Calculated properties

We ran harmonic transition-state theory on r2SCAN+rVV10//rev-vdW-DF2 on the loss of one H atom from adsorbed CNH$_{2}$ to the Al/Ir-terminated IrAl(110) surface, leaving CNH* and H* (remark: the same calculation in rev-vdW-DF2 missed its lab check on barriers) and found that its log10(k$_{f}$/s⁻¹) at 200 °C is 0.4, its log10(k$_{f}$/s⁻¹) at 300 °C is 2.6, its log10(k$_{f}$/s⁻¹) at 400 °C is 4.1 and its log10(k$_{rev}$/s⁻¹) at 300 °C, per site at unit coverages is -1.7.
We ran harmonic transition-state theory on r2SCAN+rVV10//rev-vdW-DF2 on the reaction Co(EtCp)2* → Co(cyclo[C(CHCH3)CHCHCHCH])(EtCp)* + H* on Al/Co-terminated CoAl(110) (remark: the same calculation in rev-vdW-DF2 missed its lab check on barriers; the slab's lower magnetic state isn't used) and found that its log10(k$_{f}$/s⁻¹) at 200 °C is 6.8, its log10(k$_{f}$/s⁻¹) at 300 °C is 7.9, its log10(k$_{f}$/s⁻¹) at 400 °C is 8.7, its log10(k$_{rev}$/s⁻¹) at 300 °C, per site at unit coverages is -1.1 and its base-10 logarithm of the reactive sticking coefficient at 300 °C is 0.0.
We ran harmonic transition-state theory on RPBE//rev-vdW-DF2 on the reaction CH2CHCH2* + O* → CH2CHCH* + OH* on Mo(110) and found that its log10 k$_{fwd}$ (s⁻¹ per site, unit coverages) at 200 °C is -0.9, its log10 k$_{fwd}$ (s⁻¹ per site, unit coverages) at 300 °C is 1.6, its log10 k$_{fwd}$ (s⁻¹ per site, unit coverages) at 400 °C is 3.3 and its log10(k$_{rev}$/s⁻¹) at 300 °C, per site at unit coverages is 8.2.
When the dissociation of adsorbed SiH$_{2}$I$_{2}$ into adsorbed SiH$_{2}$I and I on Cu(111) is calculated with harmonic transition-state theory on rev-vdW-DF2 (remark: this method missed its lab check on barriers; an adsorbate has partly split; it probably has a faster way to split), the log10(k$_{f}$/s⁻¹) at 200 °C is 12.0, the log10(k$_{f}$/s⁻¹) at 300 °C is 12.1 and the log10(k$_{f}$/s⁻¹) at 400 °C is 12.1.